Computed values

Within AM05, trigonal MgZnO2 in P3m1, #156 (ordered, space group P3m1, 12% unlike pairs) (remark: doubtful: it includes the strain energy of another functional's geometry) is found to have a total energy minus that of the P3m1 configuration in which 38% of pairs are unlike of 3.368 meV/atom. Within r2SCAN, trigonal HfSSe in P-3m1, #164 (ordered, space group P-3m1, 12% unlike pairs) (remark: doubtful: it includes the strain energy of another functional's geometry) is found to have a total energy minus that of the P3m1 configuration in which 38% of pairs are unlike of 2.474 meV/atom.